First-principles data

Co3Pt7 (C2/m) by PBEsol => near-Fermi-level density of states (DOS, window half-width ≈ 0.2 eV) 1.213 states/eV per atom, spin polarisation of the electronic states near the Fermi level -38.40 %, maximum atom-resolved spin moment 1.899 μB
Ca2CdPSb (Cmc2_1), ε_[100] = -1%, uniaxial by r2SCAN => calculated band gap E_g 1.1 eV
C18H14O2Se2 (P-1) by PBEsol+D3 (remark: doubtful: it includes the strain energy of another functional's geometry) => enthalpy of formation 0.1 eV atom⁻¹
delta-potassium hexafluoroaluminate, (001)-plane biaxial strain: +1% by HSE06 => calculated band gap E_g 8.5 eV